- orthorhombic In<sub>3</sub>SbTe<sub>2</sub> (indium antimony telluride) (space group Immm, #71), (100) surface plane, 6.5 Å thick: r2SCAN meta-GGA surface energy per unit area 0.47 J m⁻²
- rhombohedral Ti<sub>2</sub>Ni<sub>2</sub>Zn<sub>3</sub> (space group R-3m, #166), (10-11) surface plane, 10.7 Å thick: r2SCAN meta-GGA surface energy per unit area 2.10 J m⁻²
- tetragonal SrLaSi<sub>4</sub> (space group I-4m2, #119), (100) surface plane, 6.6 Å thick: HISS+SOC (remark: doubtful: it includes the strain energy of another functional's geometry) surface energy per unit area 0.99 J m⁻²
- trigonal Y<sub>3</sub>Sb<sub>2</sub>Te (space group P-3m1, #164), (11-20) surface plane, 8.6 Å thick: PET-OMat-S (machine-learned potential) surface energy per unit area 0.90 J m⁻²